Calculated properties

Task: estimate the PET-OMAD-S (machine-learned potential) result for TiNbC₂(110) [P4/mmm] (4.4 Å thin film).
Answer: surface energy σ 1.83 J/m²

Task: estimate the PBE result for In₂AlGaP₄ [Cm].
Answer: heat of formation -0.37 eV per atom